Calculated properties

1T-Sc2CCl2 by PET-OMat-S+D3(BJ) (machine-learned potential) => cell volume per atom 18 A^3/atom
SrEu4Mg in P4/mmm by MACE-MPA-0 (machine-learned potential) => lowest optical-branch frequency at the BZ center (negative for an imaginary mode) 35.69 1/cm
C6H3I3 in P212121, under 3 GPa pressure by HSE06+D3 (remark: without LO-TO splitting) => top zone-centre optical mode 3214 1/cm
Sn2CdBa2O7 in I4/mmm, under 10 GPa pressure by HSE06 => cell volume per atom 14 A^3/atom
FeRbF6 in R-3m by PBEsol+U+SOC => total magnetic moment per atom 0.4 μ_B/atom
GaSc3O in Pm-3m by MACE-MPA-0 (machine-learned potential) => lowest optical-branch frequency at the BZ center (negative for an imaginary mode) 141.7 1/cm
Zn3Be2Se3Te2 in Cm by PET-OMAD-S+D3(BJ) (machine-learned potential) => cell volume per atom 21 A^3/atom
C7H3F2P in P21/m by r²SCAN+D3(BJ) => electron effective mass 2.68 m_e
CrBaS2 in P4/nmm by r2SCAN => DOS near EF (about ±0.2 eV) 0.147 states/eV per atom, spin polarisation in the vicinity of the Fermi level 100 %, maximum spin magnetic moment on a single atom 3.673 Bohr magnetons
Ga2Se3 in Pnma, in the Sb2Se3 lattice by rev-vdW-DF2 => median of the optical transition energies 3.581 eV
Zr2TiHfTe8 in C2 by rev-vdW-DF2 => DOS near EF (about ±0.4 eV) 0.401 states/eV per atom
Hg2NCl in P63/mmc by PBEsol => electron effective mass 0.35 m_e
Nb4RuAlC2 in P-6m2 by LDA => theoretical Eg 0.0 eV
VNiCo4S8 in R3m, ε_biax = +3% in the (0001) plane, all other strains zero by r²SCAN+rVV10 => maximum spin magnetic moment on a single atom 2.240 Bohr magnetons
GaCe in Cmcm, ε_biax = +2% in the (001) plane, all other strains zero by PBEsol => avg. Fermi velocity vF 0.609 10⁵ m/s, spin polarisation in the vicinity of the Fermi level 76.47 %, maximum spin magnetic moment on a single atom 0.629 Bohr magnetons, energy difference ΔE with respect to the unstrained lattice 8.320 meV/atom, half-trace of the in-plane stress tensor (compression negative) 2.584 GPa
Hg3MgSe3Te in P3m1 by PET-OMAD-S+D3(BJ) (machine-learned potential) => E_f -0.3 eV atom⁻¹